Simulation summary

formula; space group; method; electron band mass [m_0]
MgSe4Te2Zn5; P3m1; r²SCAN; 0.15